DD-r2SCAN predicts that the C–Hf complex (C_O–Hf_Al) in α-Al2O3 (No. 167) (global-minimum configuration found for each charge state) (remark: not checked against measurements) has a lowest principal value of the force dipole tensor at defect charge q = -1, Fermi level at the top of the valence band (positive when it dilates the crystal) of 20.1 eV, an elastic dipole tensor, middle principal component, q = -1, E_F at VBM, positive if the defect expands the lattice of 34.2 eV and a largest principal elastic dipole component, q = -1, Fermi level referenced to and set at the VBM (positive sign for lattice dilation) of 36.4 eV.
HSE06 predicts that the C–P complex (C_Si–P_Si) in 4H-SiC (global-minimum configuration found for each charge state) (remark: not checked against measurements) has a lowest principal value of the force dipole tensor at defect charge q = +1, Fermi level at the top of the valence band (positive when it dilates the crystal) of -20.8 eV, an elastic dipole tensor, middle principal component, q = +1, E_F at VBM, positive if the defect expands the lattice of -18.0 eV and a largest principal elastic dipole component, q = +1, Fermi level referenced to and set at the VBM (positive sign for lattice dilation) of -16.3 eV.
r2SCAN gives C on N's site next to S on N's site in wurtzite AlN (P63mc) (in its lowest form at each charge) (remark: not checked against measurements) a lowest principal value of the force dipole tensor at defect charge q = +1, Fermi level at the top of the valence band (positive when it dilates the crystal) of 16.5 eV, an elastic dipole tensor, middle principal component, q = +1, E_F at VBM, positive if the defect expands the lattice of 20.2 eV and a largest principal elastic dipole component, q = +1, Fermi level referenced to and set at the VBM (positive sign for lattice dilation) of 25.0 eV.
HSE06 predicts that the Cl–Si complex (Cl_O–Si_Zr) in monoclinic ZrO2 (No. 14) (global-minimum configuration found for each charge state) (remark: not checked against measurements) has a lowest principal value of the force dipole tensor at defect charge q = +1, Fermi level at the top of the valence band (positive when it dilates the crystal) of -7.3 eV, an elastic dipole tensor, middle principal component, q = +1, E_F at VBM, positive if the defect expands the lattice of -0.3 eV and a largest principal elastic dipole component, q = +1, Fermi level referenced to and set at the VBM (positive sign for lattice dilation) of 17.6 eV.
DD-r2SCAN predicts that the C–Sc complex (C_O–Sc_Hf) in polar orthorhombic HfO2 (No. 29) (global-minimum configuration found for each charge state) (remark: the supercell may bias an open shell's anisotropy; not checked against measurements) has a lowest principal value of the force dipole tensor at defect charge q = +2, Fermi level at the top of the valence band (positive when it dilates the crystal) of -1.7 eV, an elastic dipole tensor, middle principal component, q = +2, E_F at VBM, positive if the defect expands the lattice of 9.3 eV and a largest principal elastic dipole component, q = +2, Fermi level referenced to and set at the VBM (positive sign for lattice dilation) of 12.1 eV.
DD-r2SCAN predicts that F on O's site next to Y on Hf's site in HfZrO4 (Pc) (an ordered alloy, in its lowest form at each charge) (remark: not checked against measurements) has a lowest principal value of the force dipole tensor at defect charge q = 0 (positive when it dilates the crystal) of 6.8 eV, an intermediate eigenvalue of the elastic dipole tensor in charge state 0 (positive for lattice expansion) of 8.9 eV and an elastic dipole tensor, max. principal value (q = 0, > 0 for expansion) of 13.0 eV.
HSE06 predicts that the Ca–Cd complex (Ca_Ga–Cd_Ga) in GaN (global-minimum configuration found for each charge state) (remark: the spin is unsure; not checked against measurements) has a lowest principal value of the force dipole tensor at defect charge q = 0 (positive when it dilates the crystal) of 18.7 eV, an intermediate eigenvalue of the elastic dipole tensor in charge state 0 (positive for lattice expansion) of 27.3 eV and an elastic dipole tensor, max. principal value (q = 0, > 0 for expansion) of 27.8 eV.
r2SCAN predicts that the Fe–Sn complex (Fe_Ga–Sn_Ga) in β-Ga2O3 (No. 12) (global-minimum configuration found for each charge state) (remark: the supercell may bias an open shell's anisotropy; not checked against measurements) has a lowest principal value of the force dipole tensor at defect charge q = 0 (positive when it dilates the crystal) of 10.6 eV, an intermediate eigenvalue of the elastic dipole tensor in charge state 0 (positive for lattice expansion) of 11.4 eV and an elastic dipole tensor, max. principal value (q = 0, > 0 for expansion) of 15.2 eV.